## TaMoN2 (P-6m2), (11-20) surface, 7.2 Å film
r2SCAN meta-GGA results
surface energy: 2.73 J/m2

## GeAs2Te4 (R-3m), I substituting for Te (6-fold site), 1 in 16
DFT-LDA results
calculated widest gap near the Fermi level: 0.296 eV
calculated gap between filled and empty levels: 0.000 eV